Computed values

| Compound | Case | Theory | Remark | Lattice thermal conductivity κL (300 K, 1e21 defects/cm³) [W/(m K)] |
|---|---|---|---|---|
| 4H-SiC | Li incorporated on the Si sublattice, neutral defects on silicon k sites in 4H, 3 unpaired spins each, orientationally averaged | r²SCAN + T-matrix and Boltzmann transport | this method missed its lab check; leaves out scattering by the defect's spin or reorientation; the change in the bonds probably reaches beyond the atoms calculated; rough, as it's largely extrapolated to long waves | 70.3 |